Calculations on Al3P2As (Pmm2) ([001], [100] shear strain component = +3.6%) with DFT-PBE yield a lowest optical phonon at the zone centre (negative if imaginary) of 75.51 cm⁻¹.
Calculations on CsLaTe2 (R-3m) with DFT-PBEsol yield a lowest optical phonon at the zone centre (negative if imaginary) of 51.43 cm⁻¹.
With PET-OMAD-S (machine-learned potential), we obtain for LiTaO3 (Cmcm) (ε_biax = -2% in the (100) plane) a lowest optical phonon at the zone centre (negative if imaginary) of 92.44 cm⁻¹.
Calculations on LiPb2ReO6 (Fm-3m) with SevenNet-l3i5 (machine-learned potential) yield a lowest optical phonon at the zone centre (negative if imaginary) of -137.5 cm⁻¹.
Calculations on NbW3Se8 (P-6m2) with GFN1-xTB (tight binding) yield a lowest optical phonon at the zone centre (negative if imaginary) of 12.28 cm⁻¹.
With DFT (LDA), we obtain for paraguanajuatite (Bi2Se3) a lowest optical phonon at the zone centre (negative if imaginary) of 48.51 cm⁻¹.
With DFT-r2SCAN, we obtain for MgZnO2 (R-3m) (-0.75% uniaxial strain along [0001]) a lowest optical phonon at the zone centre (negative if imaginary) of 171.1 cm⁻¹ and a mean electronic relative permittivity of 3.703.
Calculations on GeSn2N4 (Pm) with PET-OMat-S (machine-learned potential) yield a lowest optical phonon at the zone centre (negative if imaginary) of 29.29 cm⁻¹.